Calculated properties

Within SevenNet-0 (machine-learned potential), tetragonal TaMo2 [P4/mmm, tetragonal] is found to have a mean atomic volume of 16.7 Å^3/atom. tetragonal B4CO4 [I-4, tetragonal] was studied in HSE06 hybrid DFT, where its mean atomic volume equals 6.6 Å^3/atom. Na4BaSb2 [R-3m] was studied in DFT (PBEsol), where its mean atomic volume equals 30.7 Å^3/atom. rhombohedral H4PbNCl3 [R3, rhombohedral] (P = 12 GPa) was studied in PET-MAD-S 1.6 (machine-learned potential), where its mean atomic volume equals 14.0 Å^3/atom.